Calculations on BH3(ads) → BH2(ads) + H(ads) on Mo(110) at an O precoverage of 8.0 nm⁻² (1.12 nm² cell) with harmonic transition-state theory on r²SCAN+rVV10//rev-vdW-DF2 (remark: the same calculation in rev-vdW-DF2 missed its lab check on clean surfaces' barriers; any barrier to entering the layer is left out) yield a log10 of the probability of reaction per impinging gas molecule at 300 °C, provided the layer does not block it of 0.0.
With harmonic transition-state theory on rev-vdW-DF2, we obtain for HCOOH* → COOH* + H* on Rh(111) already carrying 3.0 × 10¹⁴ CH2CHCH2/cm² (1.01 nm² cell) (remark: this method missed its lab check on clean surfaces' barriers; any barrier to entering the layer is left out) a log10 of the probability of reaction per impinging gas molecule at 300 °C, provided the layer does not block it of -1.3.
Calculations on the reaction NH3* → NH2* + H* on Ru(0001) precovered with 2.0 tmm per nm² (1.02 nm² cell, tmm: trimethylenemethane) with harmonic transition-state theory on rev-vdW-DF2 (remark: this method missed its lab check on clean surfaces' barriers; any barrier to entering the layer is left out) yield a log10 of the probability of reaction per impinging gas molecule at 300 °C, provided the layer does not block it of -4.2.